Simulation summary

| compound | symmetry | system | functional | remark | result |
|---|---|---|---|---|---|
| monoclinic MgSbO2F | P21/m, No. 11 | - | r2SCAN+rVV10 | - | volume 13 Å³/atom |
| arsenopyrite-type iridium pernitride | - | +2.4% axial strain in the [010] direction | PBEsol | without LO-TO splitting | highest zone-center phonon 872 cm-1 |